Calculated properties

Within TPSS, Ti2MoN3 in P-3m1 (at 4.5 GPa) is found to have a mean density of states in a window of roughly ±0.2 eV centred on EF of 0.484 states/eV per atom.